With PET-MAD-S 1.6 (machine-learned potential), we obtain for MgRhRuZr (space group #215) a G$_{H}$ of 72.74 GPa, a Hill Young's modulus E$_{H}$ of 184.8 GPa, a maximum zone-centre vibrational frequency of the computational cell of 306.6 cm^-1, an energy difference ΔE with respect to the F$\bar{4}$3m ordered configuration of 31.53 meV/atom, a Poisson's ratio ν$_{H}$ in the Hill approximation of 0.270 and a longitudinal wave velocity of the polycrystalline aggregate of 5.297 km s⁻¹. Calculations on O$_{6}$Rh$_{2}$Sr (space group #162) with r²SCAN yield an a of 5.192 Å, a cell length c of 5.341 Å, a mass density of 5.187 g/cm³ and a mean nearest-neighbour distance of 2.014 Å. Calculations on GePb$_{2}$Te$_{3}$ (space group #71) with HSE06 yield a calculated band gap E$_{g}$ of 0.91 eV. With HSE06, we obtain for As$_{4}$GeSnZn$_{2}$ (space group #39) (remark: doubtful: it includes the strain energy of another functional's geometry) an E$_{form}$ of -0.22 eV atom⁻¹. Calculations on Ga$_{6}$MoNb (space group #123) (same cell size and shape as NbMoAl$_{6}$) with GGA-PBEsol yield a bulk elastic modulus of 136 GPa. Calculations on Ti$_{2}$ZnZr$_{2}$ (space group #65) (same cell size and shape as Zr$_{2}$Ti$_{2}$Ag) with GGA-PBEsol yield a θ$_{D}$ from elastic constants of 296.3 K. With r²SCAN, we obtain for Ti2Te3 (space group R-3) (+1.5% biaxial strain in the (10-10) plane) a near-Fermi-level density of states (DOS, window half-width ≈ 0.2 eV) of 0.719 states/eV per atom, a strain energy E$_{s}$ of 3.870 meV/atom and an average in-plane stress (tensile positive) of 1.573 GPa. Calculations on Zr2Ti2Ru3N7 (space group R3m) (-1% biaxial strain in the (0001) plane) with HSE06 yield a volume of 10.0 Å³ per atom. With GGA-PBEsol, we obtain for AgCu$_{4}$Pt$_{2}$Ru (space group #166) ((11$\bar{2}$0) in-plane biaxial strain of +1%) a volume of 13.4 Å³ per atom. Calculations on AsB$_{6}$P$_{5}$ (space group #8) with PET-MAD-S 1.6 (machine-learned potential) (remark: without LO-TO splitting) yield a maximum zone-center phonon frequency (no LO-TO splitting) of 795 cm^-1. Calculations on Pb2IrO4 (space group I4/mmm) with OFR2 yield a volume of 14.1 Å³ per atom. With MACE-MPA-0 (machine-learned potential), we obtain for palladium(II) selenide (space group #194) a G$_{H}$ of 7.38 GPa, a Hill Young's modulus E$_{H}$ of 21.66 GPa, an elastic stiffness coefficient c$_{11}$ of 124.2 GPa, an elastic stiffness coefficient c$_{12}$ of 117.5 GPa, an elastic stiffness coefficient c$_{13}$ of 94.03 GPa and an elastic stiffness coefficient c$_{33}$ of 155.2 GPa.